At the DFT (PBEsol) level, PtIrCa2O6 in No. 164 shows a ρ_calc of 7.256 g/cm3, an average distance from each atom to its closest neighbor of 2.125 Å, a unit-cell parameter a of 5.138 Å, a c of 5.639 Å and an average nearest-neighbor distance at the 6-coordinate Ca site of 2.570 Å.